Calculated properties

At the r2SCAN level, tetragonal Li₂EuGeSe₄ (#121) shows a magnetic moment of 0.00 μ_B/atom.